Simulation summary

When HfCl4 adsorbed on a full inhibitor layer of methanethiol (bound by MeSH → CH3S* + ½ H2; 6.3 per nm²) on pristine Ru(0001) (1.57 nm² cell) is calculated with transition-state theory on rev-vdW-DF2//r²SCAN+rVV10 (remark: not checked against measurements; the inhibitors move aside, over an unknown barrier; with estimated vibrations), the Arrhenius E_a for molecular desorption at 250 °C is 0.69 eV, the log10 of the rate constant for non-dissociative desorption in s⁻¹ at 150 °C is 9.4, the log10 of the rate constant for non-dissociative desorption in s⁻¹ at 250 °C is 11.0 and the log10 of the rate constant for non-dissociative desorption in s⁻¹ at 350 °C is 12.0. When perovskite SrTiO3 with 1 La for Sr and 1 Na for Sr in 4 formula units (lowest arrangement found, stress-free, space group P1, pseudocubic axes a ≤ b ≤ c) is calculated with PBEsol on r²SCAN+rVV10 geometries (remark: not checked against measurements; its symmetry isn't settled), the average BEC of Sr along a is 2.47 e, the mean strontium dynamical effective charge along the b axis is 2.48 e, the mean cc component of the Born effective charge tensor of Sr is 2.60 e, the average BEC of Na along a is 1.16 e, the mean sodium dynamical effective charge along the b axis is 1.19 e and the mean cc component of the Born effective charge tensor of Na is 1.19 e. When the reaction Al(C2H5)3* + Ti(N(CH3)2)2Cl2* → Al(C2H5)3Cl* + Ti(N(CH3)2)2Cl* on Al-terminated γ-TiAl(110) is calculated with RPBE//rev-vdW-DF2 (remark: this method puts whole depositions too far uphill), the reaction energy with each species adsorbed separately is -0.33 eV. When wurtzite Al0.75Sc0.25N with Zn on 4.17% of the cation sites and Hf on 4.17% of the cation sites (stress-free, one quasi-random Al32Sc12Hf2Zn2N48 cell, single domain) is calculated with HSE06 hybrid DFT (remark: the same calculation in r2SCAN+rVV10 missed its lab check), the piezoelectric strain coefficient d33 is 17.7 pm/V, the piezoelectric strain coefficient d31 is -6.5 pm/V, the piezoelectric strain coefficient d15 is -2.7 pm/V and the piezoelectric strain coefficient d33,f of a laterally clamped film, along c is 10.27 pm/V. When an O atom (bonded to 1 Ga and 2 Zn; 3.06 Å from the defect) at an O vacancy (charge 0; the missing O was bonded to 1 In, 1 Ga and 1 Zn; nearest metals Zn at 1.4 Å, Ga at 1.7 Å, In at 1.9 Å, Zn at 2.8 Å and Zn at 3.4 Å) in low-density amorphous InGaZnO4 (5.53 g/cm³) is calculated with r2SCAN meta-GGA (remark: such values missed their lab check; a learned potential made the glass), the NQCC C_Q for ¹⁷O is 4.63 MHz and the asymmetry parameter of the nuclear quadrupole interaction is 0.54. We ran rev-vdW-DF2 on pseudomorphic tungsten on palladium (100) (remark: the same calculation in r2SCAN+rVV10 missed its lab check on wetting) and found that its energy per atom to add ML 1, referenced to strain-free bulk metal (negative if wetting) is 1.03 eV, its differential formation energy per atom of monolayer 2 (reference: unstrained bulk metal) is 0.01 eV, its differential formation energy per atom of monolayer 3 (reference: unstrained bulk metal) is 0.48 eV, its excess surface energy of the monolayer-covered substrate over the bare substrate, bulk-metal reference is 2.16 J/m^2, its E_b(1 ML) = (E_slab + N E_atom − E_ML/slab)/N is 7.70 eV and its energy of the substrate-capped first monolayer relative to the uncapped overlayer, per film atom is -1.45 eV. When the gas-phase reaction SnCl3(NHtBu) → SnCl3(NH2) + Me2C=CH2 is calculated with r²SCAN-D4//PBE0-D3(BJ) (remark: not checked against measurements), the 298 K reaction enthalpy is 70.5 kJ mol⁻¹. We ran optB88-vdW//rev-vdW-DF2 on the decomposition of surface-bound CCCHCO to surface-bound CHCC and CO on silicon-terminated CoSi2(111) (remark: the same calculation in rev-vdW-DF2 missed its lab check) and found that its activation energy from the adsorbed reactant is 1.02 eV.